[transition-state theory with Eckart tunneling on PW6B95-D3(BJ)//ωB97X-D3(BJ)] the gas-phase protolysis Sn(CH3)2I2 + HI → Sn(CH3)I3 + CH4 (remark: the same calculation in ωB97M-V missed its lab check on rates): log10 of the rate constant in cm³ molecule⁻¹ s⁻¹ (100 °C, high-pressure limit) = -28.5, log10 of the rate constant in cm³ molecule⁻¹ s⁻¹ (200 °C, high-pressure limit) = -25.5, log10 of the rate constant in cm³ molecule⁻¹ s⁻¹ (300 °C, high-pressure limit) = -23.4, log10 of the rate constant in cm³ molecule⁻¹ s⁻¹ (400 °C, high-pressure limit) = -21.9
[transition-state theory with Eckart tunneling on ωB97M-V//ωB97X-D3(BJ)] reaction of SiCl(CH3)2(N(CH3)2) with HCl in the gas phase to give SiCl2(CH3)(N(CH3)2) and CH4 (remark: this method missed its lab check on rates): log10 of the rate constant in cm³ molecule⁻¹ s⁻¹ (100 °C, high-pressure limit) = -35.4, log10 of the rate constant in cm³ molecule⁻¹ s⁻¹ (200 °C, high-pressure limit) = -30.8, log10 of the rate constant in cm³ molecule⁻¹ s⁻¹ (300 °C, high-pressure limit) = -27.7, log10 of the rate constant in cm³ molecule⁻¹ s⁻¹ (400 °C, high-pressure limit) = -25.5
[transition-state theory with Eckart tunneling on PW6B95-D3(BJ)//ωB97X-D3(BJ)] the gas-phase ligand exchange SiH3N(CH3)2 + Si(CH3)3(N(CH3)2) → SiH2(N(CH3)2)2 + SiH(CH3)3 (remark: not checked against measurements; part of the path wasn't followed, so the barrier may be higher): log10 of the rate constant in cm³ molecule⁻¹ s⁻¹ (100 °C, high-pressure limit) = -31.4, log10 of the rate constant in cm³ molecule⁻¹ s⁻¹ (200 °C, high-pressure limit) = -28.4, log10 of the rate constant in cm³ molecule⁻¹ s⁻¹ (300 °C, high-pressure limit) = -26.5, log10 of the rate constant in cm³ molecule⁻¹ s⁻¹ (400 °C, high-pressure limit) = -25.0
[transition-state theory with Eckart tunneling on PBE0-D3(BJ)//ωB97X-D3(BJ)] gas-phase ligand exchange Sc(Me-amd)Cp2 + SiH3N(CH3)2 → Sc(N(CH3)2)Cp2 + SiH3N(C(CH3)(NCH3))(CH3), Me-amd: N,N'-dimethylacetamidinate (remark: not checked against measurements): log10 of the rate constant in cm³ molecule⁻¹ s⁻¹ (100 °C, high-pressure limit) = -28.7, log10 of the rate constant in cm³ molecule⁻¹ s⁻¹ (200 °C, high-pressure limit) = -26.3, log10 of the rate constant in cm³ molecule⁻¹ s⁻¹ (300 °C, high-pressure limit) = -24.8, log10 of the rate constant in cm³ molecule⁻¹ s⁻¹ (400 °C, high-pressure limit) = -23.6
[transition-state theory with Eckart tunneling on CCSD(T)//ωB97X-D3(BJ)] the gas-phase protolysis CrO2Cl2 + H2O2 → CrO2(OOH)Cl + HCl (remark: the same calculation in ωB97M-V missed its lab check on rates; its basis overbinds saddles with such heavy atoms, so the barrier is probably too low): log10 of the rate constant in cm³ molecule⁻¹ s⁻¹ (100 °C, high-pressure limit) = -24.1, log10 of the rate constant in cm³ molecule⁻¹ s⁻¹ (200 °C, high-pressure limit) = -22.1, log10 of the rate constant in cm³ molecule⁻¹ s⁻¹ (300 °C, high-pressure limit) = -20.8, log10 of the rate constant in cm³ molecule⁻¹ s⁻¹ (400 °C, high-pressure limit) = -19.9
[transition-state theory with Eckart tunneling on r2SCAN-D4//ωB97X-D3(BJ)] gas-phase reaction Hf(CH3CH(CH3)O)4 + SiH3NHSiH3 → Hf(CH3CH(CH3)O)3(N(SiH3)2) + CH3CH(CH3)OH, second reactant: a molecular model of an imide bridge; surface modeled: silicon nitride (remark: not checked against measurements; overstated, as the saddle lies below the reactants): log10 of the rate constant in cm³ molecule⁻¹ s⁻¹ (100 °C, high-pressure limit) = -17.7, log10 of the rate constant in cm³ molecule⁻¹ s⁻¹ (200 °C, high-pressure limit) = -17.7, log10 of the rate constant in cm³ molecule⁻¹ s⁻¹ (300 °C, high-pressure limit) = -17.6, log10 of the rate constant in cm³ molecule⁻¹ s⁻¹ (400 °C, high-pressure limit) = -17.6
[transition-state theory with Eckart tunneling on PBE0-D3(BJ)//ωB97X-D3(BJ)] protonolysis reaction Ni(CH2CHCH2)2(g) + CH3CH2OH(g) → Ni(CH2CHCH2)(CH3CH2O)(g) + CH3CHCH2(g) (remark: the same calculation in ωB97M-V missed its lab check on rates): log10 of the rate constant in cm³ molecule⁻¹ s⁻¹ (100 °C, high-pressure limit) = -20.5, log10 of the rate constant in cm³ molecule⁻¹ s⁻¹ (200 °C, high-pressure limit) = -19.3, log10 of the rate constant in cm³ molecule⁻¹ s⁻¹ (300 °C, high-pressure limit) = -18.5, log10 of the rate constant in cm³ molecule⁻¹ s⁻¹ (400 °C, high-pressure limit) = -17.9
[transition-state theory with Eckart tunneling on ωB97M-V//ωB97X-D3(BJ)] the gas-phase protolysis TiI4 + HBr → TiBrI3 + HI (remark: this method missed its lab check on rates): log10 of the rate constant in cm³ molecule⁻¹ s⁻¹ (100 °C, high-pressure limit) = -20.8, log10 of the rate constant in cm³ molecule⁻¹ s⁻¹ (200 °C, high-pressure limit) = -18.9, log10 of the rate constant in cm³ molecule⁻¹ s⁻¹ (300 °C, high-pressure limit) = -17.6, log10 of the rate constant in cm³ molecule⁻¹ s⁻¹ (400 °C, high-pressure limit) = -16.7
[transition-state theory with Eckart tunneling on PBE0-D3(BJ)//ωB97X-D3(BJ)] gas-phase protolytic ligand exchange between WBr5 and (CH3)2NNH2 forming W(CH3N(CH3)NH)Br4 and HBr (remark: the same calculation in ωB97M-V missed its lab check on rates; overstated, as the saddle lies below the reactants; strong spin-orbit coupling is left out): log10 of the rate constant in cm³ molecule⁻¹ s⁻¹ (100 °C, high-pressure limit) = -12.2, log10 of the rate constant in cm³ molecule⁻¹ s⁻¹ (200 °C, high-pressure limit) = -13.0, log10 of the rate constant in cm³ molecule⁻¹ s⁻¹ (300 °C, high-pressure limit) = -13.5, log10 of the rate constant in cm³ molecule⁻¹ s⁻¹ (400 °C, high-pressure limit) = -13.9
[transition-state theory with Eckart tunneling on PW6B95-D3(BJ)//ωB97X-D3(BJ)] protonolysis reaction GeH2(NH2)2(g) + NH3(g) → GeH(NH2)3(g) + H2(g) (remark: the same calculation in ωB97M-V missed its lab check on rates): log10 of the rate constant in cm³ molecule⁻¹ s⁻¹ (100 °C, high-pressure limit) = -36.5, log10 of the rate constant in cm³ molecule⁻¹ s⁻¹ (200 °C, high-pressure limit) = -31.8, log10 of the rate constant in cm³ molecule⁻¹ s⁻¹ (300 °C, high-pressure limit) = -28.7, log10 of the rate constant in cm³ molecule⁻¹ s⁻¹ (400 °C, high-pressure limit) = -26.5
[transition-state theory with Eckart tunneling on ωB97M-V//ωB97X-D3(BJ)] reaction WO2Cl2(g) + SiHCl3(g) → WO2(SiCl3)Cl(g) + HCl(g) (remark: not checked against measurements): log10 of the rate constant in cm³ molecule⁻¹ s⁻¹ (100 °C, high-pressure limit) = -40.9, log10 of the rate constant in cm³ molecule⁻¹ s⁻¹ (200 °C, high-pressure limit) = -35.4, log10 of the rate constant in cm³ molecule⁻¹ s⁻¹ (300 °C, high-pressure limit) = -31.7, log10 of the rate constant in cm³ molecule⁻¹ s⁻¹ (400 °C, high-pressure limit) = -29.1
[transition-state theory with Eckart tunneling on CCSD(T)//ωB97X-D3(BJ)] protonolysis reaction SiCl(OH)3(g) + H2O(g) → Si(OH)4(g) + HCl(g) (remark: the same calculation in ωB97M-V missed its lab check on rates; part of the path wasn't followed, so the barrier may be higher): log10 of the rate constant in cm³ molecule⁻¹ s⁻¹ (100 °C, high-pressure limit) = -22.5, log10 of the rate constant in cm³ molecule⁻¹ s⁻¹ (200 °C, high-pressure limit) = -20.7, log10 of the rate constant in cm³ molecule⁻¹ s⁻¹ (300 °C, high-pressure limit) = -19.6, log10 of the rate constant in cm³ molecule⁻¹ s⁻¹ (400 °C, high-pressure limit) = -18.7
[transition-state theory with Eckart tunneling on ωB97M-V//ωB97X-D3(BJ)] protonolysis reaction RuCl3F(g) + HF(g) → RuCl2F2(g) + HCl(g) (remark: this method missed its lab check on rates; a ground state's spin is unsure; needs a change of spin, so may be far slower; another path, which needs no crossing of spins, may set the rate): log10 of the rate constant in cm³ molecule⁻¹ s⁻¹ (100 °C, quintet path, high-pressure limit) = -17.9, log10 of the rate constant in cm³ molecule⁻¹ s⁻¹ (200 °C, quintet path, high-pressure limit) = -16.8, log10 of the rate constant in cm³ molecule⁻¹ s⁻¹ (300 °C, quintet path, high-pressure limit) = -16.0, log10 of the rate constant in cm³ molecule⁻¹ s⁻¹ (400 °C, quintet path, high-pressure limit) = -15.4
[transition-state theory with Eckart tunneling on PBE0-D3(BJ)//ωB97X-D3(BJ)] MoO2Cl2 + HCOOH → MoO(HCOO)(OH)Cl2 (addition, gas phase) (remark: not checked against measurements; may be far slower at low pressure): log10 of the rate constant in cm³ molecule⁻¹ s⁻¹ (100 °C, high-pressure limit) = -16.8, log10 of the rate constant in cm³ molecule⁻¹ s⁻¹ (200 °C, high-pressure limit) = -16.5, log10 of the rate constant in cm³ molecule⁻¹ s⁻¹ (300 °C, high-pressure limit) = -16.2, log10 of the rate constant in cm³ molecule⁻¹ s⁻¹ (400 °C, high-pressure limit) = -16.0
[transition-state theory with Eckart tunneling on ωB97M-V//ωB97X-D3(BJ)] gas-phase abstraction Ti(CH3CH(CH3)O)4 + OH → Ti(CH3CH(CH2)O)(CH3CH(CH3)O)3 + H2O (remark: not checked against measurements; overstated, as the saddle lies below the reactants): log10 of the rate constant in cm³ molecule⁻¹ s⁻¹ (100 °C, high-pressure limit) = -11.5, log10 of the rate constant in cm³ molecule⁻¹ s⁻¹ (200 °C, high-pressure limit) = -11.9, log10 of the rate constant in cm³ molecule⁻¹ s⁻¹ (300 °C, high-pressure limit) = -12.2, log10 of the rate constant in cm³ molecule⁻¹ s⁻¹ (400 °C, high-pressure limit) = -12.3
[transition-state theory with Eckart tunneling on CCSD(T)//ωB97X-D3(BJ)] protonolysis reaction SiHBr3(g) + H2(g) → SiH2Br2(g) + HBr(g) (remark: the same calculation in ωB97M-V missed its lab check on rates; its basis overbinds saddles with such heavy atoms, so the barrier is probably too low): log10 of the rate constant in cm³ molecule⁻¹ s⁻¹ (100 °C, high-pressure limit) = -44.1, log10 of the rate constant in cm³ molecule⁻¹ s⁻¹ (200 °C, high-pressure limit) = -37.2, log10 of the rate constant in cm³ molecule⁻¹ s⁻¹ (300 °C, high-pressure limit) = -32.7, log10 of the rate constant in cm³ molecule⁻¹ s⁻¹ (400 °C, high-pressure limit) = -29.5
[transition-state theory with Eckart tunneling on ωB97M-V//ωB97X-D3(BJ)] vapor-phase conversion of Hf(CH3O)4 to Hf(N(CH3)2)(CH3O)3 by ligand exchange with SiH3N(CH3)2 (byproduct SiH3OCH3) (remark: not checked against measurements; part of the path wasn't followed, so the barrier may be higher): log10 of the rate constant in cm³ molecule⁻¹ s⁻¹ (100 °C, high-pressure limit) = -18.7, log10 of the rate constant in cm³ molecule⁻¹ s⁻¹ (200 °C, high-pressure limit) = -17.9, log10 of the rate constant in cm³ molecule⁻¹ s⁻¹ (300 °C, high-pressure limit) = -17.4, log10 of the rate constant in cm³ molecule⁻¹ s⁻¹ (400 °C, high-pressure limit) = -16.9
[transition-state theory with Eckart tunneling on CCSD(T)//ωB97X-D3(BJ)] RhCl(CO)2 + GeH3 → Rh(CO)2 + GeH3Cl (abstraction, gas phase) (remark: not checked against measurements; in ωB97M-V at 300 °C it's limited by collisions, so only an upper bound; overstated, as the saddle lies below the reactants; its basis overbinds saddles with such heavy atoms, so the barrier is probably too low): log10 of the rate constant in cm³ molecule⁻¹ s⁻¹ (100 °C, high-pressure limit) = -9.5, log10 of the rate constant in cm³ molecule⁻¹ s⁻¹ (200 °C, high-pressure limit) = -9.5, log10 of the rate constant in cm³ molecule⁻¹ s⁻¹ (300 °C, high-pressure limit) = -9.4, log10 of the rate constant in cm³ molecule⁻¹ s⁻¹ (400 °C, high-pressure limit) = -9.4
[transition-state theory with Eckart tunneling on r2SCAN-D4//ωB97X-D3(BJ)] gas-phase protolytic ligand exchange between VCl4 and (CH3)3CNH2 forming V((CH3)3CNH)Cl3 and HCl (remark: the same calculation in ωB97M-V missed its lab check on rates): log10 of the rate constant in cm³ molecule⁻¹ s⁻¹ (100 °C, high-pressure limit) = -18.3, log10 of the rate constant in cm³ molecule⁻¹ s⁻¹ (200 °C, high-pressure limit) = -17.6, log10 of the rate constant in cm³ molecule⁻¹ s⁻¹ (300 °C, high-pressure limit) = -17.1, log10 of the rate constant in cm³ molecule⁻¹ s⁻¹ (400 °C, high-pressure limit) = -16.7
[transition-state theory with Eckart tunneling on CCSD(T)//ωB97X-D3(BJ)] protonolysis reaction Nb(CH3)3Cl2(g) + CH3OH(g) → Nb(CH3O)(CH3)2Cl2(g) + CH4(g) (remark: the same calculation in ωB97M-V missed its lab check on rates; its basis overbinds saddles with such heavy atoms, so the barrier is probably too low): log10 of the rate constant in cm³ molecule⁻¹ s⁻¹ (100 °C, high-pressure limit) = -18.7, log10 of the rate constant in cm³ molecule⁻¹ s⁻¹ (200 °C, high-pressure limit) = -17.9, log10 of the rate constant in cm³ molecule⁻¹ s⁻¹ (300 °C, high-pressure limit) = -17.3, log10 of the rate constant in cm³ molecule⁻¹ s⁻¹ (400 °C, high-pressure limit) = -16.9
[transition-state theory with Eckart tunneling on r2SCAN-D4//ωB97X-D3(BJ)] the gas-phase ligand exchange NbBr5 + SiH2Cl2 → NbHBr4 + SiHBrCl2 (remark: not checked against measurements): log10 of the rate constant in cm³ molecule⁻¹ s⁻¹ (100 °C, high-pressure limit) = -24.6, log10 of the rate constant in cm³ molecule⁻¹ s⁻¹ (200 °C, high-pressure limit) = -22.7, log10 of the rate constant in cm³ molecule⁻¹ s⁻¹ (300 °C, high-pressure limit) = -21.4, log10 of the rate constant in cm³ molecule⁻¹ s⁻¹ (400 °C, high-pressure limit) = -20.5
[transition-state theory with Eckart tunneling on PBE0-D3(BJ)//ωB97X-D3(BJ)] gas-phase formation of SnH4 and AlH2(CH3) from SnH3(CH3) and AlH3 via ligand exchange (remark: not checked against measurements): log10 of the rate constant in cm³ molecule⁻¹ s⁻¹ (100 °C, high-pressure limit) = -17.9, log10 of the rate constant in cm³ molecule⁻¹ s⁻¹ (200 °C, high-pressure limit) = -16.8, log10 of the rate constant in cm³ molecule⁻¹ s⁻¹ (300 °C, high-pressure limit) = -16.1, log10 of the rate constant in cm³ molecule⁻¹ s⁻¹ (400 °C, high-pressure limit) = -15.6
[transition-state theory with Eckart tunneling on ωB97M-V//ωB97X-D3(BJ)] gas-phase formation of RuHCl3 and SiHCl3 from RuCl4 and SiH2Cl2 via ligand exchange (remark: not checked against measurements; a ground state's spin is unsure): log10 of the rate constant in cm³ molecule⁻¹ s⁻¹ (100 °C, high-pressure limit) = -23.9, log10 of the rate constant in cm³ molecule⁻¹ s⁻¹ (200 °C, high-pressure limit) = -22.0, log10 of the rate constant in cm³ molecule⁻¹ s⁻¹ (300 °C, high-pressure limit) = -20.8, log10 of the rate constant in cm³ molecule⁻¹ s⁻¹ (400 °C, high-pressure limit) = -19.9
[transition-state theory with Eckart tunneling on ωB97M-V//ωB97X-D3(BJ) (ωB97X-V for some structures)] reaction of Ni(dmap)2 with OH in the gas phase to form Ni(CH3N(CH2)CH2CH(CH3)O)(dmap) + H2O, dmap: 1-dimethylamino-2-propoxide (remark: not checked against measurements; overstated, as the saddle lies below the reactants): log10 of the rate constant in cm³ molecule⁻¹ s⁻¹ (100 °C, high-pressure limit) = -9.4, log10 of the rate constant in cm³ molecule⁻¹ s⁻¹ (200 °C, high-pressure limit) = -9.9, log10 of the rate constant in cm³ molecule⁻¹ s⁻¹ (300 °C, high-pressure limit) = -10.3, log10 of the rate constant in cm³ molecule⁻¹ s⁻¹ (400 °C, high-pressure limit) = -10.7
[transition-state theory with Eckart tunneling on ωB97M-V//ωB97X-D3(BJ)] protonolysis reaction Ta(OH)3I2(g) + H2O(g) → Ta(OH)4I(g) + HI(g) (remark: this method missed its lab check on rates; overstated, as the saddle lies below the reactants): log10 of the rate constant in cm³ molecule⁻¹ s⁻¹ (100 °C, high-pressure limit) = -11.6, log10 of the rate constant in cm³ molecule⁻¹ s⁻¹ (200 °C, high-pressure limit) = -12.2, log10 of the rate constant in cm³ molecule⁻¹ s⁻¹ (300 °C, high-pressure limit) = -12.5, log10 of the rate constant in cm³ molecule⁻¹ s⁻¹ (400 °C, high-pressure limit) = -12.7
[transition-state theory with Eckart tunneling on ωB97M-V//ωB97X-D3(BJ)] gas-phase protolysis Sc(MeCp)3 + N2H4 → Sc(NH2NH)(MeCp)2 + MeCpH, MeCpH: 1-methylcyclopentadiene (remark: this method missed its lab check on rates): log10 of the rate constant in cm³ molecule⁻¹ s⁻¹ (100 °C, high-pressure limit) = -18.5, log10 of the rate constant in cm³ molecule⁻¹ s⁻¹ (200 °C, high-pressure limit) = -17.8, log10 of the rate constant in cm³ molecule⁻¹ s⁻¹ (300 °C, high-pressure limit) = -17.3, log10 of the rate constant in cm³ molecule⁻¹ s⁻¹ (400 °C, high-pressure limit) = -16.9
[transition-state theory with Eckart tunneling on r2SCAN-D4//ωB97X-D3(BJ)] gas-phase formation of GaH(C2H5)2 and GeH3CH2CH3 from Ga(C2H5)3 and GeH4 via ligand exchange (remark: not checked against measurements): log10 of the rate constant in cm³ molecule⁻¹ s⁻¹ (100 °C, high-pressure limit) = -30.7, log10 of the rate constant in cm³ molecule⁻¹ s⁻¹ (200 °C, high-pressure limit) = -27.2, log10 of the rate constant in cm³ molecule⁻¹ s⁻¹ (300 °C, high-pressure limit) = -24.9, log10 of the rate constant in cm³ molecule⁻¹ s⁻¹ (400 °C, high-pressure limit) = -23.2
[transition-state theory with Eckart tunneling on r2SCAN-D4//ωB97X-D3(BJ)] protonolysis reaction Al(C2H5)(OH)2(g) + H2O(g) → Al(OH)3(g) + C2H6(g) (remark: the same calculation in ωB97M-V missed its lab check on rates): log10 of the rate constant in cm³ molecule⁻¹ s⁻¹ (100 °C, high-pressure limit) = -10.7, log10 of the rate constant in cm³ molecule⁻¹ s⁻¹ (200 °C, high-pressure limit) = -11.2, log10 of the rate constant in cm³ molecule⁻¹ s⁻¹ (300 °C, high-pressure limit) = -11.5, log10 of the rate constant in cm³ molecule⁻¹ s⁻¹ (400 °C, high-pressure limit) = -11.7
[transition-state theory with Eckart tunneling on ωB97M-V//ωB97X-D3(BJ)] protonolysis reaction Ta(OH)3Cl2(g) + H2O(g) → Ta(OH)4Cl(g) + HCl(g) (remark: this method missed its lab check on rates): log10 of the rate constant in cm³ molecule⁻¹ s⁻¹ (100 °C, high-pressure limit) = -14.5, log10 of the rate constant in cm³ molecule⁻¹ s⁻¹ (200 °C, high-pressure limit) = -14.2, log10 of the rate constant in cm³ molecule⁻¹ s⁻¹ (300 °C, high-pressure limit) = -14.1, log10 of the rate constant in cm³ molecule⁻¹ s⁻¹ (400 °C, high-pressure limit) = -13.9
[transition-state theory with Eckart tunneling on r2SCAN-D4//ωB97X-D3(BJ)] gas-phase formation of Mo(CH2CHCH2)3(CH3) and Al(CH2CHCH2)(CH3)2 from Mo(CH2CHCH2)4 and Al(CH3)3 via ligand exchange (remark: not checked against measurements; part of the path wasn't followed, so the barrier may be higher): log10 of the rate constant in cm³ molecule⁻¹ s⁻¹ (100 °C, high-pressure limit) = -24.2, log10 of the rate constant in cm³ molecule⁻¹ s⁻¹ (200 °C, high-pressure limit) = -22.2, log10 of the rate constant in cm³ molecule⁻¹ s⁻¹ (300 °C, high-pressure limit) = -20.8, log10 of the rate constant in cm³ molecule⁻¹ s⁻¹ (400 °C, high-pressure limit) = -19.8
[transition-state theory with Eckart tunneling on r2SCAN-D4//ωB97X-D3(BJ)] protonolysis reaction SiCl(CH3)3(g) + CH3SH(g) → Si(CH3)3(SCH3)(g) + HCl(g) (remark: the same calculation in ωB97M-V missed its lab check on rates): log10 of the rate constant in cm³ molecule⁻¹ s⁻¹ (100 °C, high-pressure limit) = -33.3, log10 of the rate constant in cm³ molecule⁻¹ s⁻¹ (200 °C, high-pressure limit) = -29.3, log10 of the rate constant in cm³ molecule⁻¹ s⁻¹ (300 °C, high-pressure limit) = -26.7, log10 of the rate constant in cm³ molecule⁻¹ s⁻¹ (400 °C, high-pressure limit) = -24.9
[transition-state theory with Eckart tunneling on PBE0-D3(BJ)//ωB97X-D3(BJ)] gas-phase proton-transfer ligand exchange between AlH(CH3)2 and HN(CH3)2 forming AlH(N(CH3)2)(CH3) + CH4 (remark: the same calculation in ωB97M-V missed its lab check on rates): log10 of the rate constant in cm³ molecule⁻¹ s⁻¹ (100 °C, high-pressure limit) = -14.8, log10 of the rate constant in cm³ molecule⁻¹ s⁻¹ (200 °C, high-pressure limit) = -14.7, log10 of the rate constant in cm³ molecule⁻¹ s⁻¹ (300 °C, high-pressure limit) = -14.6, log10 of the rate constant in cm³ molecule⁻¹ s⁻¹ (400 °C, high-pressure limit) = -14.5